DFT results

When $\mathrm{V_{Ti}}^{×}$ (site 2 of 2) in Ti$_4$AgAl$_5$ (P4/mmm) (40 atoms per supercell, pure elements as reference) is calculated with r2SCAN+SOC, the defect formation energy is 1.90 eV.

We ran HSE06 on Si substituting for Al (next to 1 C and 3 N) in Al6C3N2 (R-3m) (1 in 24) (remark: doubtful) and found that its net μ$_{spin}$ per cell is 0.500 μ_B and its largest local magnetic moment (spin contribution) is 0.017 μ_B.

We ran r2SCAN on TaNi$_5$ (F-43m) and found that its density of states N(E) averaged over approximately E$_F$ ± 0.4 eV is 0.848 states/eV per atom.

We ran HSE06 on a neutral La vacancy in LaRhC2 (P41) (32-atom cell, from the pure elements) (remark: doubtful: it includes the strain energy of another functional's geometry) and found that its defect formation energy is 5.98 eV.